Calculated properties

crystal	symmetry	system	theory	result
Ca2NiPdZn	#44	-	r2SCAN	plasma energy 4.9 eV; root mean square Fermi speed 0.63 ×10⁶ m/s; states of both spins at Fermi level 0.47 per eV per atom; electron phonon coupling lambda 0.24; transport electron phonon coupling 0.24; phonon energy below which half of the transport coupling lies 14 meV
PtSnSe4	#12	-	r²SCAN+rVV10 and r²SCAN	hole Frohlich coupling 0.375; hole polaron binding 7.5 meV; hole polaron mass 0.40 m_e; mean longitudinal polar phonon 20 meV
Ba2InOsO6	#225	-	r2SCAN	highest phonon frequency 792 cm-1; mean phonon frequency 286 cm-1; Debye temperature of the mean phonon frequency 549 K; widest phonon gap 100 cm-1; zero point energy 53.2 meV/atom; isochoric specific heat at 298 K 0.306 J/(g K)
Dy2CdGe2	#127	-	HSE06	undoped conductivity over relaxation time (a, 300 K) 170 ×10¹⁸ per Ω m s; undoped conductivity over relaxation time (a, 600 K) 170 ×10¹⁸ per Ω m s; undoped conductivity over relaxation time (a, 900 K) 170 ×10¹⁸ per Ω m s; undoped conductivity over relaxation time (c, 300 K) 260 ×10¹⁸ per Ω m s; undoped conductivity over relaxation time (c, 600 K) 260 ×10¹⁸ per Ω m s; undoped conductivity over relaxation time (c, 900 K) 250 ×10¹⁸ per Ω m s
ordered Hg0.75Cd0.25S	#31	-	r²SCAN+rVV10	spontaneous polarisation 52.3 μC/cm²; switching barrier upper bound 82.4 meV/atom; polar well depth upper bound 82.4 meV/atom; ideal switching field upper bound 16.6 MV/cm; non-polar reference's energy above the crystal 82.4 meV/atom
Ba(N3)Cl	#11	-	r2SCAN	rms displacement at 298 K (Ba, a) 0.102 Å; rms displacement at 298 K (Ba, b) 0.103 Å; rms displacement at 298 K (Ba, c) 0.110 Å; rms displacement at 298 K (N, a) 0.109 Å; rms displacement at 298 K (N, b) 0.131 Å; rms displacement at 298 K (N, c) 0.136 Å
Ge2P2S6	#7	conduction-band electrons	HSE06 + SOC	Seebeck coefficient at 900 K (doping 1e+18 per cm³) -664 μV/K; Seebeck coefficient at 900 K (doping 1e+19 per cm³) -466 μV/K; Seebeck coefficient at 900 K (doping 1e+20 per cm³) -270 μV/K; Seebeck coefficient at 900 K (doping 1e+21 per cm³) -98 μV/K
Cr2(CN2)3	R-3c	-	r2SCAN	rms displacement along one axis at 298 K (Cr) 0.068 Å; rms displacement along one axis at 298 K (C) 0.079 Å; rms displacement along one axis at 298 K (N) 0.087 Å